Calculated properties

crystal, system, functional, remark, transition level above valence band of Al0.25Ga0.75N (+4/+3) [eV], transition level above valence band of Al0.25Ga0.75N (+2/+1) [eV]
"Ga vacancy near the Si3N4/Al0.25Ga0.75N interface, polar faces", "3.9 Å into the Al0.25Ga0.75N from interface 2, the N face, (000-1), of Al0.25Ga0.75N against Si3N4, at a site bonded to 4 N", TASK, one site in one model; one charge is only metastable; the defect moves or rebonds away from this site; the same calculation in HSE06 missed its lab check, -0.04, -0.23